According to optB88-vdW//rev-vdW-DF2, iPr-amd adsorbed on Al-terminated θ-CuAl2(001) (iPr-amd: N,N'-diisopropylacetamidinate) (remark: the same calculation in rev-vdW-DF2 missed its lab check) has a formation energy referenced to gas-phase CH4, NH3 and H2 of 4.51 eV.
According to optB88-vdW//rev-vdW-DF2, Ir(111) with adsorbed CH2CC(O)CCHCHC (remark: the same calculation in rev-vdW-DF2 missed its lab check) has a formation energy referenced to gas-phase CH4, H2O and H2 of 7.42 eV.
According to hybrid DFT (HSE06), interstitial H near the interface of SiO2 on Si(110) (0.2 Å into the Si from interface 1, bonded to 1 Si at charge +1, bonded to 1 Si at charge -1) (remark: one site in one model; its depth differs with its charge; this method missed its lab check) has an effective electron correlation energy, U_eff, of the defect in charge state 0 of -0.79 eV.
At the r2SCAN with semicore states level, an O atom (bonded to 4 Zn at 1.94 to 2.03 Å) in gallium zinc oxide (amorphous, 1 Ga per 2 Zn) (defect-free, quenched sample 2) (remark: such values missed their lab check; a learned potential made the glass) shows an oxygen-17 quadrupolar coupling C_Q of -1.96 MHz.
At the one-shot HSE06 on r2SCAN+rVV10 orbitals and geometries level, an unsupported (101) nanosheet comprising 2 cationic layers of t-HfO2 (P42/nmc) (indexed on a 3.6 × 3.6 × 5.2 Å cell, bare) (remark: not checked against measurements; the k-mesh can miss a band edge) shows an average ionization potential of the two surfaces of 7.91 eV, an electron affinity χ (two-surface average) of 1.67 eV and a computed Eg (counting any surface states) of 6.24 eV.
According to r2SCAN+rVV10, a single Co adatom on a single pseudomorphic layer of Rh on Ru(0001) (remark: the added element's arrangement is assumed) has a shortest distance to an Rh atom at the most stable adsorption site of 2.43 Å, a Δz from the clean surface's topmost atom, at the most stable binding site of 1.85 Å, an atoms-in-molecules (AIM) charge at the lowest-energy site of 0.36 e, a Hirshfeld spin moment (absolute value) of the adsorbed atom at its global-minimum adsorption site of 2.31 μ_B and an energy in the hcp hollow less that in the fcc hollow of -0.034 eV.
According to transition-state theory on rev-vdW-DF2 with r2SCAN+rVV10's prefactor, F on graphene (one adsorbed atom) (remark: the same calculation in r2SCAN+rVV10 missed its lab check on barriers) has a hopping rate per path in the easiest direction at 25 °C of 6.3e+09 s⁻¹, a hopping rate per path in the easiest direction at 100 °C of 3.7e+10 s⁻¹, a hopping rate per path in the easiest direction at 250 °C of 2.9e+11 s⁻¹ and a hopping rate per path in the easiest direction at 400 °C of 9e+11 s⁻¹.
At the PBEsol (partly with r2SCAN force constants) + T-matrix and Boltzmann transport level, interstitial Ti in diamond cubic Si [Fd-3m] (charge +1, 3 unpaired electrons, no free-carrier scattering, 1e20 defects/cm³) (remark: the same calculation in r2SCAN missed its lab check on dopants that give free carriers; leaves out scattering by the defect's spin or reorientation) shows a mean defect-induced phonon scattering rate at 1 THz of 0.12 ns⁻¹, a mean defect-induced phonon scattering rate at 1.5 THz of 0.67 ns⁻¹, a mean defect-induced phonon scattering rate at 2 THz of 2.4 ns⁻¹, a mean defect-induced phonon scattering rate at 3 THz of 25 ns⁻¹, a mean defect-induced phonon scattering rate at 4 THz of 93 ns⁻¹ and a mean defect-induced phonon scattering rate at 6 THz of 140 ns⁻¹.
At the HSE06 on r2SCAN+rVV10 geometries level, a free-standing (001)-cut membrane of rutile-structured SnO2 (P42/mnm) comprising 5 cationic layers (bare) (remark: this method missed its lab check; the k-mesh can miss a band edge) shows a mean bulk-based ionization potential (IP) of the top and bottom surfaces of 7.52 eV.
At the TASK level, O vacancy with 2 added H atoms near the amorphous Al2O3/amorphous In3GaZn2O8 interface (0.4 Å into the amorphous In3GaZn2O8 from interface 1) (remark: one site in one model; the glass itself may hold the carrier; the passivant doesn't stay bonded at the defect; the same calculation in HSE06 missed its lab check) shows a +4/+2 CTL referenced to the VBM of amorphous In3GaZn2O8 of 1.18 eV.
According to DFT (r2SCAN), substitutional Mn (MnGe) in diamond-cubic germanium (net spin 3 μB at charge 0 and 4 μB at charge -1) (remark: may be a broken-symmetry spin state; depends on the cell's size) has a configuration-coordinate difference ΔQ between the q = 0 and q = -1 equilibrium geometries of 1.70 amu^½ Å and a maximum atomic displacement between charge states 0 and -1 of 0.06 Å.
According to DFT (r2SCAN), V_O near the a-HfO2/a-Al2O3 interface (1.9 Å into the amorphous Al2O3 from interface 2, at a site bonded to 3 Al + 1 Hf, Fermi level at the VBM of amorphous HfO2, against O2 molecules) (remark: one site in one model; not converged with the cell's size; not checked against measurements) has a defect formation energy in charge state +1 of 4.04 eV.
At the DFT (r2SCAN) level, an O atom (bonded to 1 In, 1 Ga and 2 Zn; 3.92 Å from the defect) at an O vacancy holding one H (charge +1; as H on metal; the missing O was bonded to 2 In, 1 Ga and 1 Zn; nearest metals In at 2.0 Å, Zn at 2.2 Å, In at 2.8 Å, Ga at 3.3 Å and Ga at 3.5 Å) in a-InGaZnO4 model prepared by cooling at 270 K/ps (remark: such values missed their lab check; a learned potential made the glass; includes a lasting rearrangement of the glass) shows an oxygen-17 quadrupolar coupling C_Q of 3.83 MHz and an electric-field-gradient (EFG) asymmetry η of 0.48.
At the a mean-field microkinetic model on optB88-vdW//rev-vdW-DF2 (worse than guessing on published processes) level, thermal ALD of IrSi on Si-terminated IrSi(011) (axes b < a < c) from IrF6, then SiH4 (doses: 10 Pa for 2 s then 100 Pa for 10 s, with 5 s purges) (remark: this model missed its lab check; saturation is unsure, as dense layers rebuild the surface; a dose's limit may be the assumed depth at some temperatures; near this end, the outcome rests on a by-product's vapour pressure, which is very unsure) shows a T_low of the atomic layer deposition window, scanned from 50 to 400 °C of 75 °C and a highest temperature of the ALD window, scanned from 50 to 400 °C of 75 °C.
According to DFT (PBEsol), the band of the symmetric Si-C stretch of CH3 bonded to Si (mixed with the rock of CH3 bonded to Si; motion of the slab's own bonds; one mode per cell) on amorphous SiO2 with 4.1 Si-CH3 per nm² (1.5 nm² cell) (remark: not checked against measurements; one small patch, and a learned potential made the glass; less sure, as it couples to atoms that were held; rough, from few k-points) has an IR intensity per cell summed over both in-plane directions of 13 km/mol.
At the r2SCAN on HSE06 geometries level, C on N's site next to a vacancy of N in Si2N2O [Cmc21] (charge -1, spin 1/2, about C1 symmetry, nucleus: Si with 1 O at 1.66 Å, 1 N at 1.75 Å and 1 C at 1.76 Å, 2.99 Å from the atom with the most spin) (remark: the isotropic part lacks core polarization) shows an isotropic hyperfine constant a(²⁹Si) of -269 MHz and an anisotropic ²⁹Si hyperfine constant b (A∥ = a + 2b) of -17.4 MHz.
According to HSE06 ΔSCF on r2SCAN geometries, a Zn atom (neighbours O at 1.87, 1.89 and 1.94 Å; nearest metal Ga at 2.94 Å; 2.23 Å from the defect) at interstitial H (charge +1; as a hydroxyl; nearest metals Zn at 2.2 Å, Zn at 2.5 Å, In at 2.6 Å, In at 2.8 Å and In at 2.8 Å) in amorphous indium gallium zinc oxide with an atomic ratio of In:Ga:Zn = 1:1:2 (remark: not checked against measurements; a learned potential made the glass; without the cell's charged background, about 0.2 eV higher per unit of positive charge) has a Zn 2p core-level binding energy shift relative to the Zn average in the defect-free film of 0.54 eV.
According to DFT-LDA, a 5-layer stack of WSe2 in AbA CaC BcB CbC BaB stacking (sites lettered from the bottom, anions in capitals) (remark: not checked against measurements) has a V_2 − V_1 (mean electrostatic potential at each layer's atoms, layers numbered from the bottom) of 77.8 mV, a V_3 − V_2 (mean electrostatic potential at each layer's atoms, layers numbered from the bottom) of 64.3 mV, a V_4 − V_3 (mean electrostatic potential at each layer's atoms, layers numbered from the bottom) of 0.0 mV and a V_5 − V_4 (mean electrostatic potential at each layer's atoms, layers numbered from the bottom) of -76.7 mV.
According to ωB97M-V//ωB97X-D3(BJ), the gas-phase formation of Rh(NH2NH)(CO)2 and CH3CHCH2 from Rh(CH2CHCH2)(CO)2 and N2H4 by protonolysis (remark: this method missed its lab check on transition metals' reaction enthalpies) has a ΔH_rxn at 298 K of 24.1 kJ mol⁻¹, a Gibbs free energy of reaction at 100 °C and 1 bar of 17.4 kJ mol⁻¹, a Gibbs free energy of reaction at 200 °C and 1 bar of 15.5 kJ mol⁻¹, a Gibbs free energy of reaction at 300 °C and 1 bar of 13.6 kJ mol⁻¹ and a Gibbs free energy of reaction at 400 °C and 1 bar of 11.6 kJ mol⁻¹.
According to PBE0-D3(BJ)//ωB97X-D3(BJ), the gas-phase dissociative electron attachment e⁻ + SnH2Et2 → SnH2Et + C2H5⁻ (remark: not checked against measurements) has a thermodynamic energy threshold E_thr at 0 K of 3.01 eV.
According to DD-RSH-CAM, interstitial P in h-BN [P63/mmc] (remark: a lower state may be missing; a further charge may be stable; this method missed its lab check) has a highest stable defect charge state of 3 e and a lowest stable charge state q of -2 e.
According to r2SCAN+rVV10, a 3-atom Ni cluster on θ-TaN(0001), with a full layer of NH in the places of the next N (lowest form found, unreacted with the surface) (remark: this method missed its lab check; a much lower form may have been missed; rests on an intact structure that is metastable against reacting with the surface; the program warned about an electronic state; the slab's magnetism may be an artefact; an idealized termination) has an energy gain per atom on clustering of isolated adatoms (positive if clustering is favourable) of 0.14 eV, a binding energy of one atom to the rest of the adsorbed cluster, relative to an isolated adatom (positive if bound) of 0.87 eV, a formation energy per atom relative to the bulk metal of 2.06 eV and an Eb = (E_slab + n E_atom − E_cluster/slab)/n of 2.79 eV.
At the r2SCAN+rVV10 level, adsorbed CF2 on fluorinated bixbyite-phase In2O3(111) with a bridging F density of 3.4 nm⁻² (coverage 0.56 per nm², intact) (remark: electrons probably enter the slab's conduction band, so it's sensitive to the cell and method; at best metastable, as a reacted form is lower in r2SCAN+rVV10; a bond of the surface opens) shows a non-local van der Waals contribution to the adsorption energy of -0.22 eV, an adsorption-induced change in zero-point energy of 0.14 eV and a highest harmonic wavenumber of the adsorbate of 1281 cm⁻¹.
According to DFT (r2SCAN), Ru on Mo's site in amorphous Mo2C (mean over sites) (remark: not checked against measurements; a learned potential made the glass) has a site-substitution energy against elemental bulk Ru and Mo of 0.25 eV.
At the rev-vdW-DF2 on r2SCAN+rVV10 geometries level, the reaction Si-O + H2O → Si-OH + H-O of one molecule with one Si-O bond in HfSiO4 glass (lowest found in a search over such bonds) (remark: barely checked against measurements; a learned potential made the glass; probably about 0.2 eV too low, to judge by coupled cluster on molecules; the search is unsure in glasses with a metal; the attacked bond doesn't fully break) shows an energy of the activated complex relative to the free gas and the bare glass of -0.18 eV.
At the r2SCAN ΔSCF on r2SCAN+rVV10 geometries level, an N atom (bonded to H, C and N) of intact adsorbed benzotriazole on clean TiN(100) surface (coverage 0.86 per nm²) (remark: its lab check passed, but had no case like this) shows a N 1s core-level binding energy relative to EF (calibrated against one experimental peak) of 401.18 eV, a N 1s relative binding energy (substrate line set to zero) of 3.97 eV, an initial-state term of ΔEB(N 1s) relative to the substrate line of 3.21 eV and a core-hole screening contribution to the N 1s BE shift relative to the substrate signal of 0.76 eV.
At the optB88-vdW//rev-vdW-DF2 level, H2(ads) → 2 H(ads) on Mo(321) with 13.5 preadsorbed H atoms per nm² (1.11 nm² cell) (remark: the same calculation in rev-vdW-DF2 missed its lab check on clean surfaces' barriers) shows an energy barrier for the surface reaction from the adsorbed initial state of 0.11 eV, an activation energy of the reverse reaction from the separately adsorbed products of 0.72 eV, an ETS − E(gas-phase reactant) of -0.01 eV and a ΔEa,app (covered − clean), with gas-phase reference states of 0.34 eV.
According to scalar-relativistic r2SCAN, a two-atom system of uncharged Mg and Ta in free space (lowest electronic state found, spin-unrestricted) has an expectation value of S² at a separation of 2 Å of 8.77, an expectation value of S² at a separation of 2.2 Å of 8.76, an expectation value of S² at a separation of 2.4 Å of 8.77 and an expectation value of S² at a separation of 2.6 Å of 8.77.
According to PBEsol on r2SCAN+rVV10 geometries, F in place of O at the 180° domain wall on (11-20) in R3c LiNbO3 (the Y wall, charge +1, defect at (0.625, 0.875, 0.25) of the non-polar parent's rhombohedral cell, one defect per 82 Å² of wall) (remark: not checked against measurements; uncorrected for its images' field, which can attract the wall) has an energy barrier for the domain wall to step through the defect in the easier direction of 0.092 eV, a migration barrier for the domain-wall step through the defect, harder direction of 0.209 eV, a ΔE_barrier for the DW to pass the defect, overall, easier direction of 0.349 eV and an overall barrier to wall passage through the defect, higher-barrier direction of 0.363 eV.
At the ωB97M-V//ωB97X-D3(BJ) level, gaseous MoCl3I⁻ (anion of: trichloroiodomolybdenum) shows a 2S+1 (ground state) of 4.
According to LAK + Boltzmann transport with a constant mean free path, Lu5Pb3 [P63/mcm] (r2SCAN structure) (remark: the same calculation in r2SCAN missed its lab check) has an ordinary low-field Hall coefficient RH for B ∥ a at 295 K (negative for electrons) of -8.91 ×10⁻¹⁰ m³/C, an ordinary weak-field Hall coefficient at 295 K with the field along the c axis (negative for electron-like carriers) of -1.50 ×10⁻¹⁰ m³/C and an ordinary ⟨RH⟩ (295 K, B → 0, orientation average) of -6.44 ×10⁻¹⁰ m³/C.
At the ωB97M-V//ωB97X-D3(BJ) level, GeF(OH)⁺ formation from gaseous GeF2(OH)⁺ by neutral loss of F (remark: not checked against measurements) shows a fragmentation energy at 0 K of 4.23 eV.